Calculated properties

Within HSE06 + SOC, p-type carriers in CaAl2Si2-type As2BaMg2 is found to have a highest power factor over relaxation time (300 K) of 7.2 ×10¹⁰ W/(m K² s), a highest power factor over relaxation time (600 K) of 28 ×10¹⁰ W/(m K² s) and a highest power factor over relaxation time (900 K) of 56 ×10¹⁰ W/(m K² s).
Within HSE06 + SOC, holes in Zn4BeS5 (space group I-4m2) is found to have a highest power factor over relaxation time (300 K) of 9.4 ×10¹⁰ W/(m K² s), a highest power factor over relaxation time (600 K) of 23 ×10¹⁰ W/(m K² s) and a highest power factor over relaxation time (900 K) of 45 ×10¹⁰ W/(m K² s).
Within HSE06 + SOC, holes in BiAs2S4 (space group P1) is found to have a highest power factor over relaxation time (300 K) of 6.9 ×10¹⁰ W/(m K² s), a highest power factor over relaxation time (600 K) of 14 ×10¹⁰ W/(m K² s) and a highest power factor over relaxation time (900 K) of 16 ×10¹⁰ W/(m K² s).
N-type conduction in Ca2O4Pt (space group Cmmm, no. 65) was studied in HSE06 + SOC, where its highest power factor over relaxation time (300 K) equals 18 ×10¹⁰ W/(m K² s), its highest power factor over relaxation time (600 K) equals 35 ×10¹⁰ W/(m K² s) and its highest power factor over relaxation time (900 K) equals 44 ×10¹⁰ W/(m K² s).